According to DFT (r2SCAN), the (01-12) surface of U3Hf4P8 [R-3m] has a surface energy of 0.95 J/m². According to DFT (r2SCAN), the (010) surface of triclinic PbLa7GaAl7O24 [P1] (remark: may be polar) has a surface energy of 1.63 J/m². At the DFT (r2SCAN) level, the (201) surface of monoclinic Ta2V2C3 [C2/m] shows a surface energy of 2.31 J/m². According to DFT (r2SCAN), the (100) surface of monoclinic AcCu8In7O16 [C2/m] has a surface energy of 0.73 J/m². At the DFT (r2SCAN) level, the (001) surface of orthorhombic Ca3AlAs3 [Pnma] shows a surface energy of 0.63 J/m². According to DFT (r2SCAN), the (001) surface of orthorhombic HfZrTiSi4SbSe [Pmm2] has a surface energy of 0.14 J/m². According to DFT (r2SCAN), the (10-12) surface of hexagonal V4SiC3 [P63/mmc] has a surface energy of 1.95 J/m². At the DFT (r2SCAN) level, the (001) surface of tetragonal Sr4Ti3GeO12 [P4/m] shows a surface energy of 1.23 J/m². At the r²SCAN+rVV10 level, the (110) surface of cubic Ti5Os8Sn3 [Pm-3m] (remark: may be polar) shows a surface energy of 2.87 J/m². According to DFT (r2SCAN), the (0001) surface of trigonal CuTi6N3S6 [P-31m] has a surface energy of 0.33 J/m². According to DFT (r2SCAN), the (010) surface of perovskite LaYO3 has a surface energy of 1.11 J/m². According to DFT-PBEsol, the (001) surface of tetragonal KPtGa6 [P4/mmm] has a surface energy of 0.77 J/m². According to DFT (r2SCAN), the (013) surface of orthorhombic Co2Ge [Pnma] has a surface energy of 1.40 J/m². According to DFT (r2SCAN), the (100) surface of orthorhombic Li2BiSbO6 [P2221] has a surface energy of 0.78 J/m². According to DFT (r2SCAN), the (01-12) surface of rhombohedral AlTa4S8 [R3m] has a surface energy of 0.45 J/m². At the DFT (r2SCAN) level, the (10-1) surface of monoclinic Bi3ScTa12O36 [Pm] shows a surface energy of 0.84 J/m². At the r²SCAN+rVV10 level, the (110) surface of tetragonal Ba4Pt2Bi [I-42d] shows a surface energy of 0.54 J/m². According to DFT (r2SCAN), the (211) surface of cubic NdNi4In [F-43m] (spin-unpolarized) has a surface energy of 1.60 J/m². According to DFT (r2SCAN), the (20-23) surface of hexagonal Mg2Cu3Ge [P63/mmc] has a surface energy of 1.29 J/m². According to r²SCAN+rVV10, the (011) surface of orthorhombic Rb5Gd2Sc3O10 [Cmcm] has a surface energy of 0.89 J/m². At the DFT (r2SCAN) level, the (001) surface of VO2(B) [C2/m] shows a surface energy of 0.58 J/m². According to DFT (r2SCAN), the (11-2) surface of monoclinic Nb6C5 [C2/m] has a surface energy of 1.69 J/m². According to DFT (r2SCAN), the (100) surface of monoclinic PbGe12Si11O48 [C2] has a surface energy of 1.14 J/m². According to DFT (r2SCAN), the (20-21) surface of hexagonal ScGa3 [P63/mmc] has a surface energy of 0.92 J/m². At the DFT (r2SCAN) level, the (311) surface of TiSi2-type RuAl2 shows a surface energy of 2.15 J/m². At the DFT (r2SCAN) level, the (01-12) surface of rhombohedral Sc2MnAl3 [R-3m] shows a surface energy of 1.63 J/m². At the DFT-PBEsol level, the (10-10) surface of hexagonal MgMo3N4 [P63mc] shows a surface energy of 2.17 J/m². According to r²SCAN+rVV10, the (01-13) surface of trigonal Sr2CdS3 [P-3m1] has a surface energy of 0.61 J/m². At the DFT (r2SCAN) level, the (211) surface of tetragonal Sr10Ca2Ga4Al10O32Te [I-4] (remark: may be polar) shows a surface energy of 1.13 J/m². According to r²SCAN+rVV10, the (20-25) surface of rhombohedral NaCdAs7O18 [R3m] has a surface energy of 0.93 J/m². According to r²SCAN+rVV10, the (110) surface of Zr2SnN4 [Fd-3m] has a surface energy of 1.98 J/m². According to DFT (r2SCAN), the (0001) surface of trigonal Zr8O2N7 [P-3m1] has a surface energy of 0.13 J/m².